Computed values

* hexagonal BaAu$_{4}$Zn$_{6}$ (#187): r2SCAN field gradient Vzz (Ba) -4.33 ×10²¹ V/m², field gradient's asymmetry (Ba) 0.00, quadrupole coupling size (Ba) 24.7 MHz, highest NQR line (Ba) 12.4 MHz